Simulation summary

ordered AlAs0.2Sb0.8 (space group R3m, rhombohedral), (0001) in-plane biaxial strain of +2%, no out-of-plane cell relaxation by PET-OMat-S (machine-learned potential) -> energy relative to the unstrained cell 8.658 meV/atom, mean in-plane stress, positive in tension 2.303 GPa
ordered Cd0.75Hg0.25Te (space group Pm, monoclinic), +3% [010] uniaxial strain, lateral dimensions fixed by SevenNet-0 (machine-learned potential) -> energy relative to the unstrained cell 4.666 meV/atom, uniaxial stress, positive in tension 1.325 GPa
B1 LiCl, +1% biaxial strain parallel to (001) by PBEsol -> energy relative to the unstrained cell 0.682 meV/atom, mean in-plane stress, positive in tension 0.656 GPa
θ-Al2O3 (space group C2/m), +3% shear strain between [010] and [100] by rigid-ion Morse (force field) -> energy relative to the unstrained cell 3.098 meV/atom, shear stress 3.707 GPa
SnSi5C6 (space group R3), -1.5% uniaxial strain along [1-100] by PBE -> energy relative to the unstrained cell 3.441 meV/atom, uniaxial stress, positive in tension -6.331 GPa
Sn5S3Se7 (space group P3m1), -3% biaxial strain in the (0001) plane by LDA -> energy relative to the unstrained cell 18.77 meV/atom, mean in-plane stress, positive in tension -4.459 GPa
Li2GeS3 (space group Cc), +3.38% shear strain between [001] and [010] by LDA (remark: doubtful: it includes the strain energy of another functional's geometry) -> energy relative to the unstrained cell 1.454 meV/atom
PbSnO2, sheet, +4% biaxial strain in its plane by LAK (remark: doubtful: the cell isn't fully relaxed) -> energy relative to the unstrained cell 22.01 meV/atom, mean in-plane stress, positive in tension 2.525 N/m
Zn4W3Nb3 (space group Amm2, orthorhombic), (010) in-plane biaxial strain of -3.6%, no out-of-plane cell relaxation by PET-OMat-S (machine-learned potential) -> energy relative to the unstrained cell 61.84 meV/atom, mean in-plane stress, positive in tension -18.98 GPa
ordered Mg0.5Zn0.5S0.5Se0.5 (space group P3m1, trigonal), +3% biaxial strain parallel to (0001) by PET-OMAD-S (machine-learned potential) -> energy relative to the unstrained cell 12.09 meV/atom, mean in-plane stress, positive in tension 2.725 GPa
ordered Mg0.125Zn0.125Hg0.75Se0.125S0.125Te0.75 (space group R3m, rhombohedral), -0.75% biaxial strain parallel to (0001) by PBEsol -> energy relative to the unstrained cell 0.840 meV/atom, mean in-plane stress, positive in tension -0.564 GPa
PdPtSn8 (space group C222), +3% uniaxial strain along [100], other dimensions held by PBE -> energy relative to the unstrained cell 7.074 meV/atom, uniaxial stress, positive in tension 2.709 GPa
Ni5Pd4Fe2Mn (space group Pmm2, orthorhombic), (001) in-plane biaxial strain of +2%, no out-of-plane cell relaxation by PET-OMat-S (machine-learned potential) -> energy relative to the unstrained cell 10.54 meV/atom, mean in-plane stress, positive in tension 6.363 GPa
CoNiSi4 (space group R-3m), -0.75% uniaxial strain along [11-20] by r2SCAN (remark: doubtful: it includes the strain energy of another functional's geometry) -> energy relative to the unstrained cell -0.755 meV/atom
CdGeI4 (space group Pm, monoclinic), -2.25% axial strain in the [010] direction by PBE+D3(BJ) -> energy relative to the unstrained cell 2.126 meV/atom, uniaxial stress, positive in tension -0.865 GPa
LaBrCl2 (space group Pm, monoclinic), -1.5% axial strain in the [100] direction by PBE -> energy relative to the unstrained cell 0.605 meV/atom, uniaxial stress, positive in tension -0.449 GPa
In2PAs (space group P-4m2), +2.4% shear strain between [110] and [001] by PBEsol -> energy relative to the unstrained cell 1.813 meV/atom, shear stress 0.935 GPa
Pt2Mo-type VNi2 (space group Immm), -2% uniaxial strain along [010] by MACE-MPA-0 (machine-learned potential) -> energy relative to the unstrained cell 1.540 meV/atom, uniaxial stress, positive in tension -1.997 GPa
BaPbTi2O6 (space group I4mm), +0.8% biaxial strain in the (001) plane by PET-OMat-S+D3(BJ) (machine-learned potential) -> energy relative to the unstrained cell 1.081 meV/atom, mean in-plane stress, positive in tension 1.731 GPa
ideal beta-cristobalite SiO2, +1.2% axial strain in the [001] direction by PET-OMAD-S (machine-learned potential) -> energy relative to the unstrained cell 0.597 meV/atom, uniaxial stress, positive in tension 0.950 GPa
Sb2FeGaO6 (space group R3, rhombohedral), (0001) in-plane biaxial strain of -4.5%, no out-of-plane cell relaxation by SevenNet-0 (machine-learned potential) -> energy relative to the unstrained cell 34.11 meV/atom, mean in-plane stress, positive in tension -10.77 GPa
SnZnCu2SSe3 (space group Cm, monoclinic), +3% biaxial strain parallel to (001) by PBEsol -> energy relative to the unstrained cell 8.174 meV/atom, mean in-plane stress, positive in tension 2.005 GPa
stibiocolumbite (SbNbO4), -0.5% biaxial strain parallel to (001) by MACE-MPA-0 (machine-learned potential) -> energy relative to the unstrained cell 0.295 meV/atom, mean in-plane stress, positive in tension -0.654 GPa
thortveitite-type In2Ge2O7, (010) in-plane biaxial strain of +3.6%, no out-of-plane cell relaxation by PBE -> energy relative to the unstrained cell 29.41 meV/atom, mean in-plane stress, positive in tension 9.358 GPa